DFT results

neodymium thallium sulfide (NdTlS2) (space group R-3m), (11-20) surface plane, 4.1 Å thick film | HSE06 (remark: doubtful: this k-mesh is coarse for a metal) | VBM depth below vacuum 5.45 eV
barium hafnium phosphide (BaHfP2) (space group R-3m), (11-20) surface plane, 3.9 Å thick film | HSE06 | VBM depth below vacuum 4.20 eV
MoS3SeW (space group Pmc21), ultrathin sheet, 2 ML | LDA (remark: doubtful) | VBM depth below vacuum 5.91 eV
ordered AlP0.2Sb0.8 (100) surface (space group I-4), 9.5 Å thick film | HSE06 | VBM depth below vacuum 4.80 eV
ordered Cs0.2Rb0.8Br (100) surface (space group I4/mmm), 9.8 Å thick film | PBEsol | VBM depth below vacuum 5.45 eV
Na2PtS2 (space group Immm), (010) surface, 13.2 Å film | rev-vdW-DF2 | VBM depth below vacuum 4.81 eV
SeTeW (space group Pmmn), ultrathin sheet, 1-layer | LDA | VBM depth below vacuum 4.92 eV
FrGaP (space group Immm), (100) surface, 3.9 Å film | HLE17 | VBM depth below vacuum 4.25 eV
Sc2In3N5 (space group R3m), (11-20) surface, 3.5 Å film | HSE06 | VBM depth below vacuum 4.98 eV
barium tin telluride (Ba2SnTe3) (space group C2/c), (001) surface plane, 18.1 Å thick film | HISS | VBM depth below vacuum 4.34 eV
sodium beryllium phosphide (NaBeP) (space group P-6m2), (11-20) surface plane, 20.1 Å thick film | LDA | VBM depth below vacuum 4.16 eV
stannite CdCu2GeS4 (100) surface, 10.9 Å thick film | SG4 | VBM depth below vacuum 5.69 eV
zinc telluride (ZnTe) (space group Pmmn), (010) surface plane, 19.8 Å thick film | HSE06 | VBM depth below vacuum 5.58 eV; vs measured: ZnTe (cubic): ionisation energy 5.76 eV (298 K, photoelectric threshold)
lanthanum gold oxide (LaAuO) (space group R-3m), (11-20) surface plane, 6.1 Å thick film | HSE06 | VBM depth below vacuum 3.70 eV
LaAgInGa intermetallic (space group F-43m), (110) surface plane, 5.0 Å thick film | HSE12+SOC | VBM depth below vacuum 3.52 eV
Al2As4BIn (11-20) surface (space group R3m), 7.9 Å thick film | LDA | VBM depth below vacuum 5.08 eV
As (space group P-3m1), sheet, 1 layer | PBEsol+D3(BJ) | VBM depth below vacuum 5.42 eV
potassium lithium thallium antimonide (KLiTlSb) (space group R3m), (11-20) surface plane, 9.4 Å thick film | rSCAN | VBM depth below vacuum 3.55 eV
BeZn2Te3 (space group Imm2), (100) surface, 4.2 Å film | r2SCAN+rVV10 | VBM depth below vacuum 5.71 eV
YTaN2O (space group Pmc21), (110) surface, 9.4 Å film | TASK | VBM depth below vacuum 5.77 eV
zirconium iodide (ZrI2), chlorine incorporated on the iodine sublattice (ClI) (site 1 of 2) in a sheet, on 1 of 24 sublattice sites | r2SCAN | VBM depth below vacuum 4.29 eV
Sn2O3, Sb substituting for Sn (6-fold site) in a sheet, 1 in 12 | PBEsol | VBM depth below vacuum 4.21 eV
CuFSeSr (100) surface (space group P4/nmm), 4.0 Å thick film | N12-SX | VBM depth below vacuum 4.23 eV
rubidium strontium tin telluride (Rb2SrSnTe4) (space group I-42m), (100) surface plane, 13.0 Å thick film | TPSS | VBM depth below vacuum 5.30 eV